A (101) slab of intermetallic MnFe<sub>2</sub>Al<sub>3</sub> (slab thickness ca. 8 Å, Miller indices {310} in the underlying cubic lattice, Cd substitution at the outermost Al positions) was studied in GGA-PBEsol, where its ⟨d<sub>NN</sub>⟩ equals 2.501 Å, its thickness excluding van der Waals radii equals 8.018 Å and its first-neighbor distance from a substitutional site to the film's host atoms equals 2.706 Å.

The (110) surface of Nb5Pt4Cu (space group P4/mmm) (5.9 Å film) was studied in r²SCAN, where its ⟨d<sub>NN</sub>⟩ equals 2.738 Å, its film thickness measured between the outermost atomic centers equals 3.990 Å and its separation of the closest pair of atoms equals 2.617 Å.

Within HSE, the (11-20) surface of Sr2ScBiO6 (space group R-3) (11.6 Å film) is found to have a ⟨d<sub>NN</sub>⟩ of 2.111 Å, a film thickness measured between the outermost atomic centers of 10.94 Å and a separation of the closest pair of atoms of 1.885 Å.

The (001) surface of tetragonal protactinium tetrachloride (PaCl<sub>4</sub>) (space group I4<sub>1</sub>/amd, #141) (film thickness 5.6 Å) was studied in GGA-PBEsol, where its ⟨d<sub>NN</sub>⟩ equals 2.611 Å, its film thickness measured between the outermost atomic centers equals 4.546 Å and its separation of the closest pair of atoms equals 2.503 Å.